With DFT (PBEsol), we obtain for the (1 0 0) face of ordered PdGe0.5Si0.5 (space group Pmn2_1, no. 31) (3.4 Å slab) a workfunction of 5.0 eV. Calculations on the (110) surface of β-Sn (space group I41/amd) (10.5 Å film) with DFT (PBE) yield a workfunction of 4.2 eV. Experimentally, Sn (I41/amd) has a work function of 4.35 eV. Calculations on the (110) surface of MgSnS2 (space group P4/mmm) (8.4 Å film) with DFT (LDA) (remark: doubtful: the k-mesh, or the interpolation on it, may be too coarse) yield a workfunction of 3.9 eV. Calculations on a sheet of chromium niobium selenide (CrNbSe4) (space group P2/m, no. 10) (2L) with DFT (PBE) yield a workfunction of 5.3 eV. Calculations on the (1 1 0) face of rock-salt ZrN (space group Fm-3m, no. 225) (16.3 Å slab) with DFT (PBEsol) yield a workfunction of 2.9 eV. When ZrN (Fm-3m) is measured, the work function is 3.9 eV. With DFT (PBEsol), we obtain for the (001) surface of beta-FeB (space group Pnma) (6.0 Å film) a workfunction of 4.6 eV. When FeB (Pnma) is measured, the work function is 3.6 eV. Calculations on the (010) surface of HfPtSi (space group Pnma) (5.9 Å film) with DFT (PBE) yield a workfunction of 4.5 eV. With PBE+D3(BJ), we obtain for a sheet of HfSeTe (space group P3m1, no. 156) (4L) (remark: doubtful) a workfunction of 4.8 eV. With DFT (LDA), we obtain for the (0 0 1) face of intermetallic PdSn4 (space group Ccce, no. 68) (13.1 Å slab) a workfunction of 4.5 eV. With r²SCAN+D3(BJ)-ATM, we obtain for the (001) surface of HfTiN2 (space group Pmmn) (10.5 Å film) a workfunction of 3.9 eV. Calculations on a sheet of SnMoS2Se2 (space group Pm, no. 6) (2L) with r²SCAN+rVV10 (remark: doubtful) yield a workfunction of 5.8 eV. Calculations on the (100) surface of Au3CuSn4 (space group C2/m) (11.0 Å film) with DFT (PBE) yield a workfunction of 4.5 eV.